DFT results

| formula | symmetry | theory | result |
|---|---|---|---|
| ScPt2In7 | I4/mmm | r²SCAN | unscreened Drude plasma energy 5.57 eV; unscreened plasma energy (minimum over polarisation directions) 4.48 eV; energy of the lowest plasmon mode 12.40 eV; negative of the ratio of the real to the imaginary part of the permittivity at 633 nm 0.22; solar energy absorption of an opaque layer 30 %; light transmittance τ$_{v}$ of a 10 nm layer 19 % |
| Zr$_{2}$VSi$_{2}$ (zirconium vanadium silicide) | P4/mbm, No. 127 | r²SCAN | Θ$_{CW}$ -180 K |